DFT results

We ran DFT (r2SCAN) on Co2Ni3Si10 (Immm, no. 71) (+1.5% uniaxial strain along [100]) (remark: doubtful: the average over energy may be far from the value at the Fermi level itself, and can even change the other way) and found that its N(E) within ~0.4 eV of EF is 0.150 states/eV per atom.
As measured, Fe (γ, Fm-3m) has an ordered moment of 0.7 μB (for Fe, neutron diffraction). We ran WC on Fe (I4/mmm, no. 139) and found that its N(E) within ~0.4 eV of EF is 1.218 states/eV per atom and its highest spin moment of any atom is 1.475 Bohr magnetons.
We ran DFT (LDA) on Nb2W2S7Se (P3m1, no. 156) (-1.5% uniaxial strain along [1-100]) (remark: doubtful) and found that its N(E) within ~0.4 eV of EF is 0.359 states/eV per atom.
When Co2Ni6Si3Ge (P3m1) is calculated with DFT (PBEsol), the N(E) within ~0.4 eV of EF is 0.631 states/eV per atom.